First-principles data

GGA-PBE predicts that chromium aluminum vanadium selenide (Cr2AlVSe6) (space group R3) (at the lattice parameters of Cr2AlNbSe6) has a net magnetic moment of 0.80 μB per atom.
LAK predicts that Si8C7Ge (space group Pm) (remark: doubtful: it includes the strain energy of another functional's geometry) has a formation energy of 0.00 eV per atom.
PBE+D3(BJ) gives ZrSn3S4Se4 (space group P3m1) a formation energy of -0.70 eV per atom.
r²SCAN predicts that strontium hafnium ruthenium oxide (Sr2HfRuO6) (space group I4/m) has a net magnetic moment of 0.20 μB per atom.